First-principles data

With HSE06 hybrid DFT, we obtain for a Si dangling bond (backed by three Si, a centre of the Pb family) near the interface of SiO2/Si(110) interface (model 2) (2.2 Å into the Si from interface 2) (remark: one site in one model) a net spin moment of the cell at charge -1 of 0.00 μ_B, a shortest bond length of the Si atom, to Si, charge state -1 of 2.298 Å and a Q(Si) from IAO analysis, charge state -1 of -0.28 e. Calculations on a Si dangling bond (backed by two Si and one O) with P in place of the Si near the interface of Al2O3 on Si(001) (0.6 Å into the Si from interface 1, the upper (001) face of Si against Al2O3) with HSE06 hybrid DFT (remark: one site in one model) yield a net spin moment of the cell at charge -1 of 1 μ_B, a nearest-neighbor distance of the P atom, to Si, charge state -1 of 2.238 Å, a Q(P) from IAO analysis, charge state -1 of -0.13 e and a largest Hirshfeld-projected spin on any one atom, an P atom, charge state -1 of 0.58 μ_B. Calculations on an N vacancy near the interface of SiO2 on the polar faces of GaN (5.9 Å into the GaN from interface 2, the N face, (000-1), of GaN against SiO2, at a site bonded to 4 Ga) with HSE06 hybrid DFT (remark: one site in one model) yield a net spin moment of the cell at charge +1 of 0.00 μ_B and a R_min(Ga-Ga) across the vacancy (charge +1) of 3.16 Å. With HSE06 hybrid DFT, we obtain for an O vacancy with 2 N in place of 2 O beside it near the interface of amorphous Al2O3 on amorphous InGaZnO4 (0.6 Å into the amorphous Al2O3 from interface 1) (remark: one site in one model) a net spin moment of the cell at charge +2 of 0.00 μ_B. Calculations on substitutional defect Sn_Ga in an unsupported GaTe sheet one monolayer thick with HSE06 hybrid DFT (remark: such sites, shapes and spins missed their lab check) yield a N_↑ − N_↓ (q = +1) of 0.0 μ_B, a nearest-neighbour Sn–Ga distance in charge state +1 of 2.67 Å, an atomic charge of Sn by Bader partitioning, total charge +1 of 0.59 e, a N_↑ − N_↓ (q = 0) of 1 μ_B, a nearest-neighbour Sn–Ga distance in charge state 0 of 2.74 Å and an atomic charge of Sn by Bader partitioning, total charge 0 of 0.56 e. Calculations on one C atom on defective freestanding ML h-BN (single V_N) (the relaxed defect's two sides differ, and one is called the upper, where it lands from below) with rev-vdW-DF2 on r²SCAN+rVV10 geometries yield a net spin magnetisation of 1 μ_B. Calculations on an As dangling bond (backed by one As, one Ga and one In) with added Cl near the interface of Al2O3 on As-terminated In0.5Ga0.5As(001) (0.9 Å into the In0.5Ga0.5As from interface 1, the upper As-terminated (001) face of In0.5Ga0.5As against Al2O3) with HSE06 hybrid DFT (remark: one site in one model; the passivant doesn't stay bonded at the defect; the defect moves or rebonds away from this site) yield a net spin moment of the cell at charge -1 of 1 μ_B, a nearest-neighbor distance of the Cl atom, to Al, charge state -1 of 2.287 Å, a Q(Cl) from IAO analysis, charge state -1 of -0.20 e and a largest Hirshfeld-projected spin on any one atom, an As atom, charge state -1 of 0.69 μ_B. With HSE06 hybrid DFT, we obtain for a vacant N site near the interface of SiO2 on Si3N4 (3.1 Å into the amorphous Si3N4 from interface 1, at a site bonded to 3 Si) (remark: one site in one model) a net spin moment of the cell at charge +3 of 0.00 μ_B and a R_min(Si-Si) across the vacancy (charge +3) of 4.33 Å.